Simulation summary

Compound & Case & Theory & Remark & Result \\
\hline
TiN (100), bare & reaction [C4H10Si]H* + Ru(EtCp)2 → [C4H10Si]Ru(EtCp)* + EtCpH (Ru(EtCp)2 = bis(ethylcyclopentadienyl)ruthenium) at a full inhibitor layer of butylsilane (bound by SiH3(nBu) → SiC4H11* + ½ H2; 5.6 per nm²), less one molecule per cell,, 1.78 nm² surface unit cell & rev-vdW-DF2//r2SCAN+rVV10 & not checked against measurements; from a constrained structure, not a true saddle; other bonds change too & transition-state energy relative to the separated reactants 5.28 eV; surface reaction barrier starting from the adsorbed state 5.84 eV \\
non-crystalline Al$_2$O$_3$ with 7.2 surface OH groups per square nanometer & reaction [C6H6N]* + ZnEt2 → Et* + [C6H6N]ZnEt (ZnEt2 = diethylzinc) at a full inhibitor layer of aniline (bound by aniline + OH* → C6H6N* + H2O; 4.5 per nm²), 1.11 nm² surface unit cell & r2SCAN+rVV10 & not checked against measurements; a higher saddle may lie on the way; one patch of a glass that a learned potential made; the slab has a lower form & transition-state energy relative to the separated reactants 2.03 eV; surface reaction barrier starting from the adsorbed state 2.53 eV \\
bare Cu(111) surface & reaction [C5H4N]* + HfCp2Me2 → Me* + [C5H4N]Hf(C5H5)2Me* (HfCp2Me2 = bis(cyclopentadienyl)dimethylhafnium) at a full inhibitor layer of pyridine (bound by pyridine → C5H4N* + ½ H2; 4.7 per nm²), 1.48 nm² surface unit cell & rev-vdW-DF2//r2SCAN+rVV10 & not checked against measurements; from a constrained structure, not a true saddle & transition-state energy relative to the separated reactants 4.76 eV; surface reaction barrier starting from the adsorbed state 5.29 eV \\
bare W(110) surface & reaction MoO2Br2 → MoO2Br* + Br* at a full inhibitor layer of (dimethylamino)trimethylsilane (bound by SiMe3(NMe2) → SiC5H14N* + ½ H2; 2.0 per nm²), 1.48 nm² surface unit cell & optB88-vdW//r2SCAN+rVV10 & not checked against measurements; a higher saddle may lie on the way & transition-state energy relative to the separated reactants -3.60 eV; surface reaction barrier starting from the adsorbed state 0.37 eV; TS energy on the inhibited surface relative to that on the uninhibited surface, each at its best site 1.36 eV \\
clean c-TaN(100), distorted & reaction MoO2Cl2 → MoO2Cl* + Cl* at a full inhibitor layer of pyridine (bound by pyridine → C5H4N* + ½ H2; 5.2 per nm²), less one molecule per cell,, 1.54 nm² surface unit cell & optB88-vdW//r2SCAN+rVV10 & not checked against measurements; a lower path may exist; from a constrained structure, not a true saddle; its electronic state is in doubt; the ideal slab's distortion is peculiar to this cell; the top may be a constrained point on the way into the layer & transition-state energy relative to the separated reactants -1.10 eV; TS energy on the inhibited surface relative to that on the uninhibited surface, each at its best site 3.98 eV \\
bare NiAl(110) & reaction MoO2Cl2 → MoO2Cl* + Cl* at a full inhibitor layer of aniline (bound by aniline → C6H6N* + ½ H2; 4.3 per nm²), 0.92 nm² cell & optB88-vdW//r2SCAN+rVV10 & not checked against measurements; from a constrained structure, not a true saddle; the inhibitors move aside, over an unknown barrier; the top may be a constrained point on the way into the layer & transition-state energy relative to the separated reactants 1.15 eV; TS energy on the inhibited surface relative to that on the uninhibited surface, each at its best site 3.45 eV \\
amorphous HfO2 with 6.7 OH per nm² & reaction [C3H7O]* + HfCl4 → Cl* + [C3H7O]HfCl3 at a full inhibitor layer of isopropanol (bound by iPrOH + OH* → C3H7O* + H2O; 5.0 per nm²), 1.19 nm² cell & HSE06-D3(BJ)//r2SCAN+rVV10 & not checked against measurements; one patch of a glass that a learned potential made; other bonds change too; the top may be a constrained point on the way into the layer & transition-state energy relative to the separated reactants 0.27 eV \\
hydroxylated hexagonal La2O3(0001), with 10.0 OH per nm² & reaction Ru(tmm)(CO)3 → RuC7H6O3* (in which the surface's O-H bond parts; Ru(tmm)(CO)3 = tricarbonyl(trimethylenemethane)ruthenium) at a full inhibitor layer of aniline (bound by aniline + OH* → C6H6N* + H2O; 3.3 per nm²), less one molecule per cell,, 1.20 nm² cell & HSE06-D3(BJ)//r2SCAN+rVV10 & not checked against measurements; the slab has a lower form; the surface has many forms, and lower ones may exist & transition-state energy relative to the separated reactants 0.15 eV; surface reaction barrier starting from the adsorbed state 1.03 eV; TS energy on the inhibited surface relative to that on the uninhibited surface, each at its best site 0.37 eV \\
bare Rh(111) & reaction [C4H9S]* + Ru(EtCp)2 → EtCp* + [C4H9S]Ru(EtCp) (Ru(EtCp)2 = bis(ethylcyclopentadienyl)ruthenium) at a full inhibitor layer of butanethiol (bound by BuSH → C4H9S* + ½ H2; 7.0 per nm²), less one molecule per cell,, 0.99 nm² cell & rev-vdW-DF2//r2SCAN+rVV10 & not checked against measurements; an inhibitor lifts off the surface, over an unknown barrier; from a constrained structure, not a true saddle; its electronic state is in doubt; r2SCAN+rVV10's magnetism here may be an artefact; the reference layer relaxed to a lower form & transition-state energy relative to the separated reactants 6.63 eV; surface reaction barrier starting from the adsorbed state 7.26 eV \\
(101) face of α-cristobalite (SiO$_2$) bearing 4.9 silicon–hydrogen bonds per square nanometer & reaction Si-H* + RuO4 → Si-(RuO4·H)*, 1.63 nm² surface unit cell & rev-vdW-DF2//r2SCAN+rVV10 & r2SCAN+rVV10 missed its lab check on barriers & transition-state energy relative to the separated reactants 0.15 eV \\
bare Mo(110) surface & reaction MoCl5 → MoCl4* + Cl* at a full inhibitor layer of hexanethiol (bound by HexSH → C6H13S* + ½ H2; 5.9 per nm²), 1.54 nm² surface unit cell & optB88-vdW//r2SCAN+rVV10 & not checked against measurements; the inhibitors move aside, over an unknown barrier; the top may be a constrained point on the way into the layer & transition-state energy relative to the separated reactants 1.40 eV \\
bare Ru(0001) surface & reaction [C2F3O2]* + HfCl4 → Cl* + [C2F3O2]HfCl3* at a full inhibitor layer of CF3COOH (bound by CF3COOH → C2O2F3* + ½ H2; 6.3 per nm²), 1.57 nm² surface unit cell & r2SCAN+rVV10 & not checked against measurements; from a constrained structure, not a true saddle; the top may be a constrained point on the way into the layer & transition-state energy relative to the separated reactants 1.54 eV \\
wurtzite CoO(0001) with 5.7 bridging OH per nm² (a model of cobalt's native oxide) & reaction O-[C3H9Si]* + HfCl4 → O-HfCl3* + [C3H9Si]Cl at a full inhibitor layer of (dimethylamino)trimethylsilane (bound by SiMe3(NMe2) + H* → SiC3H9* + C2H7N; 2.8 per nm²), 1.40 nm² cell & rev-vdW-DF2//r2SCAN+rVV10 & not checked against measurements; this method nearly closes the oxide's gap & transition-state energy relative to the separated reactants 1.01 eV; surface reaction barrier starting from the adsorbed state 1.30 eV \\
model native oxide of Mo: a-MoO$_3$, 4.1 OH nm⁻² & reaction O-H* + Ru(tmm)(CO)3 → O-Ru(CO)3(tmm·H)* (Ru(tmm)(CO)3 = tricarbonyl(trimethylenemethane)ruthenium) at a full inhibitor layer of aniline (bound by aniline + OH* → C6H6N* + H2O; 2.7 per nm²), less one molecule per cell,, 1.46 nm² surface unit cell & HSE06-D3(BJ)//r2SCAN+rVV10 & not checked against measurements; from a constrained structure, not a true saddle; one patch of a glass that a learned potential made & transition-state energy relative to the separated reactants 0.22 eV; surface reaction barrier starting from the adsorbed state 1.32 eV; TS energy on the inhibited surface relative to that on the uninhibited surface, each at its best site 0.24 eV \\
bare Ir(111) & reaction Ru(EtCp)2 → C14H17Ru* + H* (by C-H scission; Ru(EtCp)2 = bis(ethylcyclopentadienyl)ruthenium) at a full inhibitor layer of (dimethylamino)trimethylsilane (bound by SiMe3(NMe2) → SiC5H14N* + ½ H2; 1.9 per nm²), 1.59 nm² cell & optB88-vdW//r2SCAN+rVV10 & not checked against measurements & transition-state energy relative to the separated reactants 0.69 eV; surface reaction barrier starting from the adsorbed state 1.72 eV; TS energy on the inhibited surface relative to that on the uninhibited surface, each at its best site 2.15 eV; ΔE$_{rxn}$ (separated reactants → adsorbed products) -0.08 eV \\
amorphous Si3N4 with 4.3 NH2 and 4.3 NH per nm² & reaction N-H* + Hf(NMe2)4 → N-Hf(NMe2)3* + HNMe2 (Hf(NMe2)4 = tetrakis(dimethylamido)hafnium) at a full inhibitor layer of (3-aminopropyl)triethoxysilane (bound by APTES → SiC9H22NO3* + H*; 1.7 per nm²), less one molecule per cell,, 1.16 nm² cell & HSE06-D3(BJ)//r2SCAN+rVV10 & not checked against measurements; its edge-sharing tetrahedra may be unusually reactive; one patch of a glass that a learned potential made; the slab has a lower form & transition-state energy relative to the separated reactants -0.74 eV; surface reaction barrier starting from the adsorbed state 0.28 eV; TS energy on the inhibited surface relative to that on the uninhibited surface, each at its best site 0.19 eV; ΔE$_{rxn}$ (separated reactants → adsorbed products) -0.93 eV; reaction energy from the separated reactants to the separated products -1.23 eV \\
Cu2O(100) with 5.6 bridging OH per nm² (a model of copper's native oxide), carrying the product of O-H* + Mo(MeCp)(CO)2(NO) → O-Mo(CO)2(NO)* + MeCpH & reaction Mo(CO)2(NO)* + H2 → Mo(CO)(NO)(H2)* + CO, 1.43 nm² surface unit cell & rev-vdW-DF2//r2SCAN+rVV10 & not checked against measurements; a higher saddle may lie on the way; the reference surface relaxed to a lower form; the surface rearranged as it relaxed & transition-state energy relative to the separated reactants 1.36 eV \\